Computed values

At the r2SCAN+rVV10 level, barium gold phosphide (Ba₃Au₄P₂) [C2/m, no. 12] shows an interband ε2 at 0.5 eV of 8.1, an interband ε2 at 0.75 eV of 5.0, an interband ε2 at 1 eV of 4.8, an interband ε2 at 1.25 eV of 5.9, an interband ε2 at 1.5 eV of 8.5 and an interband ε2 at 2 eV of 10.
At the r2SCAN level, Pd₁₂SiBi₃ [P4/mmm, no. 123] shows an interband ε2 at 3 eV of 12 and an interband ε2 at 5 eV of 7.4.
At the r2SCAN level, lanthanum platinum arsenide (LaPt₂As₂) [P4/nmm, no. 129] shows an interband ε2 at 0.5 eV of 42, an interband ε2 at 0.75 eV of 43, an interband ε2 at 1 eV of 35, an interband ε2 at 1.25 eV of 21, an interband ε2 at 1.5 eV of 14 and an interband ε2 at 2 eV of 15.
According to r2SCAN, yttrium gold silicide (YAuSi₂) [Cmcm, no. 63] has an interband ε2 at 3 eV of 16 and an interband ε2 at 5 eV of 7.1.
According to r2SCAN, MoFeRuZn [F-43m] has an interband ε2 at 3 eV of 24 and an interband ε2 at 5 eV of 9.5.
At the r2SCAN level, Ca2Cu4Zn3Ga [P-4m2] shows an interband ε2 at 3 eV of 4.6 and an interband ε2 at 5 eV of 4.5.
According to r2SCAN, simple hexagonal tin has an interband ε2 at 0.5 eV of 9.2, an interband ε2 at 0.75 eV of 5.3, an interband ε2 at 1 eV of 5.9, an interband ε2 at 1.25 eV of 24, an interband ε2 at 1.5 eV of 66 and an interband ε2 at 2 eV of 36.
According to r2SCAN, scandium iridium silicide (Sc₂IrSi₂) [C2/m, no. 12] has an interband ε2 at 3 eV of 14 and an interband ε2 at 5 eV of 9.7.
According to r2SCAN, the Ba-In-Sn compound BaInSn₆ [Amm2, no. 38] has an interband ε2 at 3 eV of 11 and an interband ε2 at 5 eV of 4.1.
At the r2SCAN level, Pd3In2P [Cmcm] shows an interband ε2 at 3 eV of 11 and an interband ε2 at 5 eV of 7.2.
According to r2SCAN, scandium nickel silicide (Sc₆NiSi₂) [P6̄2m, no. 189] has an interband ε2 at 0.5 eV of 46, an interband ε2 at 0.75 eV of 28, an interband ε2 at 1 eV of 35, an interband ε2 at 1.25 eV of 24, an interband ε2 at 1.5 eV of 18 and an interband ε2 at 2 eV of 11.
According to r2SCAN, barium magnesium gallium germanide (Ba₂Mg₄GaGe₃) [P4̄m2, no. 115] has an interband ε2 at 3 eV of 19 and an interband ε2 at 5 eV of 5.6.